Sr₂Pd₄In₃Sb in No. 115 by r2SCAN -> 4d orbital population per Pd atom (occupied states) 9.4, occupied Pd 4d band center relative to the Fermi level -3.09 eV, 5s orbital population per In atom (occupied states) 1.4, occupied In 5s band center relative to the Fermi level -5.67 eV, 5p orbital population per In atom (occupied states) 2.2, occupied In 5p band center relative to the Fermi level -2.49 eV
AgZn₁₄Ga in No. 38 by r2SCAN -> 4p orbital population per Ga atom (occupied states) 3.3, occupied Ga 4p band center relative to the Fermi level -3.98 eV
HfGa in I41/amd by r2SCAN -> 5d orbital population per Hf atom (occupied states) 3.0, occupied Hf 5d band center relative to the Fermi level -1.84 eV, 4s orbital population per Ga atom (occupied states) 1.0, occupied Ga 4s band center relative to the Fermi level -6.97 eV, 4p orbital population per Ga atom (occupied states) 2.4, occupied Ga 4p band center relative to the Fermi level -2.81 eV
CsBaAsS4 in Pnma by r2SCAN+rVV10 -> 4p orbital population per As atom (occupied states) 2.8, 3p orbital population per S atom (occupied states) 4.9, occupied S 3p band center relative to the valence band maximum -1.75 eV
CuInHfTe3 in Pnma by r2SCAN+rVV10 -> 5s orbital population per Te atom (occupied states) 1.7, occupied Te 5s band center relative to the valence band maximum -11.86 eV, 5p orbital population per Te atom (occupied states) 4.5, occupied Te 5p band center relative to the valence band maximum -3.43 eV
Cu2NpIrO8 in Cmmm by r2SCAN+U -> 5d orbital population per Ir atom (occupied states) 6.1, occupied Ir 5d band center relative to the valence band maximum -5.00 eV, 2p orbital population per O atom (occupied states) 4.7, occupied O 2p band center relative to the valence band maximum -3.52 eV
Li₈LuO₆ in No. 148 by r2SCAN -> 5d orbital population per Lu atom (occupied states) 1.4, occupied Lu 5d band center relative to the Fermi level -2.18 eV, 4f orbital population per Lu atom (occupied states) 13.9, occupied Lu 4f band center relative to the Fermi level -1.91 eV, 2p orbital population per O atom (occupied states) 5.2, occupied O 2p band center relative to the Fermi level -1.42 eV
NpCoC₂ in No. 38 by r2SCAN -> 6d orbital population per Np atom (occupied states) 2.2, occupied Np 6d band center relative to the Fermi level -3.99 eV, 5f orbital population per Np atom (occupied states) 4.1, occupied Np 5f band center relative to the Fermi level -0.77 eV, 3d orbital population per Co atom (occupied states) 7.7, occupied Co 3d band center relative to the Fermi level -1.97 eV
TlAcF₄ in No. 141 by r2SCAN -> 6s orbital population per Tl atom (occupied states) 1.8, occupied Tl 6s band center relative to the valence band maximum -1.61 eV, 6p orbital population per Tl atom (occupied states) 0.4, occupied Tl 6p band center relative to the valence band maximum -2.94 eV, 6d orbital population per Ac atom (occupied states) 0.8, occupied Ac 6d band center relative to the valence band maximum -3.36 eV
BiNiIO₆ in No. 163 by r2SCAN -> 6s orbital population per Bi atom (occupied states) 1.9, occupied Bi 6s band center relative to the valence band maximum -8.76 eV, 6p orbital population per Bi atom (occupied states) 1.1, occupied Bi 6p band center relative to the valence band maximum -5.00 eV, 3d orbital population per Ni atom (occupied states) 8.2, occupied Ni 3d band center relative to the valence band maximum -1.57 eV
Ca2CeVO6 in P21/c by r2SCAN+U -> 5d orbital population per Ce atom (occupied states) 1.5, occupied Ce 5d band center relative to the valence band maximum -3.90 eV, 4f orbital population per Ce atom (occupied states) 0.9, occupied Ce 4f band center relative to the valence band maximum -2.33 eV, 3d orbital population per V atom (occupied states) 2.9, occupied V 3d band center relative to the valence band maximum -3.37 eV
KSrPtO3 in C2/m by r2SCAN -> 3p orbital population per K atom (occupied states) 6.0, occupied K 3p band center relative to the Fermi level -12.98 eV, 5d orbital population per Pt atom (occupied states) 8.0, occupied Pt 5d band center relative to the Fermi level -3.45 eV, 2p orbital population per O atom (occupied states) 5.1, occupied O 2p band center relative to the Fermi level -3.01 eV
La₂PdCuZn₄ in No. 38 by r2SCAN -> 3d orbital population per Cu atom (occupied states) 9.7, occupied Cu 3d band center relative to the Fermi level -3.39 eV, 3d orbital population per Zn atom (occupied states) 9.9, occupied Zn 3d band center relative to the Fermi level -7.35 eV
Ce₃Nd₄SmN₈ in No. 166 by r2SCAN -> 5d orbital population per Ce atom (occupied states) 1.6, occupied Ce 5d band center relative to the Fermi level -2.88 eV, 4f orbital population per Ce atom (occupied states) 1.0, occupied Ce 4f band center relative to the Fermi level -1.11 eV, 5d orbital population per Nd atom (occupied states) 1.5, occupied Nd 5d band center relative to the Fermi level -2.69 eV
LaMgRu in No. 64 by r2SCAN -> 5d orbital population per La atom (occupied states) 2.4, occupied La 5d band center relative to the Fermi level -2.12 eV, 4f orbital population per La atom (occupied states) 0.3, occupied La 4f band center relative to the Fermi level -1.87 eV, 4d orbital population per Ru atom (occupied states) 7.6, occupied Ru 4d band center relative to the Fermi level -2.29 eV
ZnIn5Ga in C2/c by r2SCAN -> 3d orbital population per Zn atom (occupied states) 10, occupied Zn 3d band center relative to the Fermi level -7.59 eV, 5s orbital population per In atom (occupied states) 1.3, occupied In 5s band center relative to the Fermi level -4.72 eV, 5p orbital population per In atom (occupied states) 1.8, occupied In 5p band center relative to the Fermi level -3.63 eV
ScRu2RhGa4 in R-3m by r2SCAN -> 4s orbital population per Ga atom (occupied states) 1.0, occupied Ga 4s band center relative to the Fermi level -7.43 eV, 4p orbital population per Ga atom (occupied states) 2.1, occupied Ga 4p band center relative to the Fermi level -3.87 eV
Ni₄Rh₄Ga in No. 139 by r2SCAN -> 4p orbital population per Ga atom (occupied states) 2.5, occupied Ga 4p band center relative to the Fermi level -4.12 eV
LaPt₄ZnAl₂ in No. 166 by r2SCAN -> 3d orbital population per Zn atom (occupied states) 10, occupied Zn 3d band center relative to the Fermi level -7.67 eV, 3p orbital population per Al atom (occupied states) 2.3, occupied Al 3p band center relative to the Fermi level -4.05 eV
MgPd14In in P4/mmm by r2SCAN -> 4d orbital population per Pd atom (occupied states) 9.3, occupied Pd 4d band center relative to the Fermi level -2.49 eV, 5s orbital population per In atom (occupied states) 1.1, occupied In 5s band center relative to the Fermi level -6.49 eV, 5p orbital population per In atom (occupied states) 2.0, occupied In 5p band center relative to the Fermi level -3.78 eV
RbK₂LaI₆ in No. 146 by r2SCAN+rVV10 -> 4p orbital population per Rb atom (occupied states) 6.0, occupied Rb 4p band center relative to the valence band maximum -9.51 eV, 3p orbital population per K atom (occupied states) 6.0, occupied K 3p band center relative to the valence band maximum -12.36 eV, 5d orbital population per La atom (occupied states) 1.7, 4f orbital population per La atom (occupied states) 0.2
InCmCl₆ in No. 5 by r2SCAN+rVV10 -> 3p orbital population per Cl atom (occupied states) 5.4, occupied Cl 3p band center relative to the valence band maximum -1.62 eV
Sr₄Co₃C₅ in No. 2 by r2SCAN -> 3d orbital population per Co atom (occupied states) 7.8, occupied Co 3d band center relative to the valence band maximum -2.14 eV, 2p orbital population per C atom (occupied states) 3.5, occupied C 2p band center relative to the valence band maximum -4.49 eV
K4MnBr6 in R-3c by r2SCAN+U+rVV10 -> 3p orbital population per K atom (occupied states) 6.0, occupied K 3p band center relative to the valence band maximum -12.34 eV, 3d orbital population per Mn atom (occupied states) 5.2, occupied Mn 3d band center relative to the valence band maximum -3.07 eV, 4p orbital population per Br atom (occupied states) 5.7, occupied Br 4p band center relative to the valence band maximum -1.52 eV
La5Cu2Ag in I4/mcm by r2SCAN -> 4d orbital population per Ag atom (occupied states) 9.7, occupied Ag 4d band center relative to the Fermi level -5.20 eV
Bi₁₀Te₃ in No. 166 by r2SCAN+rVV10 -> 6s orbital population per Bi atom (occupied states) 1.9, occupied Bi 6s band center relative to the Fermi level -11.01 eV, 6p orbital population per Bi atom (occupied states) 3.0, occupied Bi 6p band center relative to the Fermi level -2.87 eV, 5s orbital population per Te atom (occupied states) 1.9, occupied Te 5s band center relative to the Fermi level -11.61 eV
Pd₇CuP₂ in No. 139 by r2SCAN -> 4d orbital population per Pd atom (occupied states) 9.2, occupied Pd 4d band center relative to the Fermi level -3.34 eV, 3d orbital population per Cu atom (occupied states) 9.8, occupied Cu 3d band center relative to the Fermi level -1.92 eV, 3p orbital population per P atom (occupied states) 3.4, occupied P 3p band center relative to the Fermi level -5.62 eV
BaAcAlSe₄ in No. 11 by r2SCAN+rVV10 -> 5p orbital population per Ba atom (occupied states) 6.0, occupied Ba 5p band center relative to the valence band maximum -12.90 eV, 3p orbital population per Al atom (occupied states) 1.8, 6d orbital population per Ac atom (occupied states) 1.8, 5f orbital population per Ac atom (occupied states) 0.4, occupied Ac 5f band center relative to the valence band maximum -2.26 eV
LaNi₂Cu in No. 166 by r2SCAN -> 5d orbital population per La atom (occupied states) 2.3, occupied La 5d band center relative to the Fermi level -2.54 eV, 4f orbital population per La atom (occupied states) 0.2, occupied La 4f band center relative to the Fermi level -1.88 eV, 3d orbital population per Ni atom (occupied states) 8.9, occupied Ni 3d band center relative to the Fermi level -1.80 eV
CaPd6Sn6 in Immm by r2SCAN -> 4d orbital population per Pd atom (occupied states) 9.4, occupied Pd 4d band center relative to the Fermi level -3.31 eV, 5s orbital population per Sn atom (occupied states) 1.5, occupied Sn 5s band center relative to the Fermi level -7.58 eV, 5p orbital population per Sn atom (occupied states) 2.7, occupied Sn 5p band center relative to the Fermi level -3.37 eV
TiTa₃Ge₂C₂ in No. 156 by r2SCAN -> 3d orbital population per Ti atom (occupied states) 2.9, occupied Ti 3d band center relative to the Fermi level -2.72 eV, 5d orbital population per Ta atom (occupied states) 4.0, occupied Ta 5d band center relative to the Fermi level -3.75 eV, 4s orbital population per Ge atom (occupied states) 1.4, occupied Ge 4s band center relative to the Fermi level -9.16 eV
CsRbAs₂S₄ in No. 5 by r2SCAN+rVV10 -> 4p orbital population per As atom (occupied states) 2.7, 3p orbital population per S atom (occupied states) 4.7, occupied S 3p band center relative to the valence band maximum -2.03 eV